First-principles data

EAM (force field) predicts that Pt₃Pd₂ in I4/mmm, no. 139 has a shear modulus (Hill average) of 63.66 GPa, a Young's modulus (Hill average) of 177.1 GPa, an elastic constant C11 of 371.8 GPa, an elastic constant C12 of 204.5 GPa, an elastic constant C13 of 241.5 GPa and an elastic constant C33 of 320.3 GPa.

r²SCAN gives a neutral yttrium-on-silver antisite (Y_Ag) (site 1 of 3) in YAg₉Bi₂ in C2/m, no. 12 (36-atom cell) a mean outward shift of the defect site's first shell of neighbours of 0.138 Å and a largest shift of a host atom of 0.166 Å.